CsV3O6(SeO3)2 (space group P63, No. 173) by r2SCAN meta-GGA → average Cs vibrational frequency ωav 58 cm-1, average V vibrational frequency ωav 364 cm-1, average Se vibrational frequency ωav 262 cm-1, average O vibrational frequency ωav 449 cm-1
Bi2Ge3S6 (space group C2/m), electrons by HSE06 + SOC → thermopower S with 1e+18 carriers/cm³ at 900 K -140 μV/K, thermopower S with 1e+19 carriers/cm³ at 900 K -239 μV/K, thermopower S with 1e+20 carriers/cm³ at 900 K -152 μV/K, thermopower S with 1e+21 carriers/cm³ at 900 K -88 μV/K
CaMgNiH4 (space group P213, No. 198) by r2SCAN meta-GGA → average Ca vibrational frequency ωav 149 cm-1, average Mg vibrational frequency ωav 253 cm-1, average Ni vibrational frequency ωav 192 cm-1, average H vibrational frequency ωav 989 cm-1
CuGaTe2 (space group R3m), electrons by r²SCAN + SOC (remark: The undoped crystal's own electrons and holes change the coefficient by 10 μV/K or more up to 10²⁰ per cm³ at 300 K, up to 10²⁰ at 600 K and up to 10²¹ at 900 K, and the second set's often at heavier doping and lower temperature too. Those values hang on the overlap, and on giving electrons and holes the same relaxation time. r2SCAN can close a real gap. HSE06 gives these bands no gap) → thermopower S with 1e+18 carriers/cm³ at 900 K -52 μV/K, thermopower S with 1e+19 carriers/cm³ at 900 K -53 μV/K, thermopower S with 1e+20 carriers/cm³ at 900 K -60 μV/K, thermopower S with 1e+21 carriers/cm³ at 900 K -75 μV/K